First-principles data

Task: estimate the r2SCAN result for O6P2Rh (space group C2/c, #15).
Answer: shear modulus 31 GPa and Young's modulus 76 GPa

Task: estimate the r²SCAN+rVV10 result for AsBiCl3Lu (space group P-3, #147).
Answer: shear modulus 10 GPa and Young's modulus 24 GPa

Q: What does r²SCAN+rVV10 give for N6Pb2Sc5Zr2 (space group P63/mmc, #194)?
A: The shear modulus is 99 GPa and the Young's modulus is 239 GPa.

Task: estimate the r²SCAN+rVV10 result for O15Ti6W (space group P21/m, #11).
Answer: shear modulus 63 GPa and Young's modulus 164 GPa

Task: estimate the r2SCAN result for B2MgN2 (space group R-3m, #166).
Answer: shear modulus 238 GPa and Young's modulus 547 GPa

Q: What does r²SCAN+U give for Cs3Mo2O8 (space group C2/m, #12)?
A: The shear modulus is 11 GPa and the Young's modulus is 28 GPa.

Q: What does r2SCAN give for Al4F15Ir (space group R-3c, #167)?
A: The shear modulus is 58 GPa and the Young's modulus is 126 GPa.

Q: What does r2SCAN give for ordered Hg0.75Zn0.25Te0.25S0.75 (space group R3m, #160)?
A: The shear modulus is 17 GPa and the Young's modulus is 46 GPa.

Q: What does r2SCAN give for CsZr6C4Bi3 (space group R-3m)?
A: The shear modulus is 36 GPa and the Young's modulus is 90 GPa.

Task: estimate the r2SCAN result for Bi2Mo3O12 (space group P21/c).
Answer: shear modulus 29 GPa and Young's modulus 73 GPa

Q: What does r2SCAN give for Er2Mg2Ru (space group I4/mmm)?
A: The shear modulus is 33 GPa and the Young's modulus is 83 GPa.

Q: What does r²SCAN+rVV10 give for BaO6PdRbTa (space group F-43m, #216)?
A: The shear modulus is 113 GPa and the Young's modulus is 279 GPa.

Q: What does r²SCAN+U give for LiNiO6Si2 pyroxene (space group P21/c, #14)?
A: The shear modulus is 55 GPa and the Young's modulus is 138 GPa.

Q: What does r2SCAN give for Y7ZnS5 (space group Cmcm)?
A: The shear modulus is 44 GPa and the Young's modulus is 112 GPa.

Q: What does PBEsol give for C2HfNb (space group R-3m, #166)?
A: The shear modulus is 209 GPa and the Young's modulus is 504 GPa.

Task: estimate the r2SCAN result for BeCo2Ti (space group Fm-3m, #225).
Answer: shear modulus 127 GPa and Young's modulus 317 GPa